First-principles data

crystal; system; method; remark; result
otherwise H-covered Si(001)-2×1; reaction SiH3Cl(g) → SiH2Cl* + H* (dissociative adsorption) at the two atoms of one dimer (bare Si and bare Si), 2.36 nm² cell; r2SCAN+rVV10; -; "r(Si-Si), bond formed, in the product geometry 2.33 Å; length of the newly formed H-Si bond in the product 1.49 Å"
H-covered Si0.5Ge0.5(001)-2×1, strained to the lattice of Si (−2.0%); "reaction SiH4(g) + H* → SiH3* + H2(g) (exchange with a surface group; the molecule's Si atom gives one of its own H atoms to the leaving group, and takes the surface's) at a surface Si atom, 2.36 nm² cell"; r2SCAN+rVV10; one random arrangement of the alloy; "r(Si-Si), bond formed, in the product geometry 2.33 Å; length of the newly formed Si-H bond in the product 1.49 Å"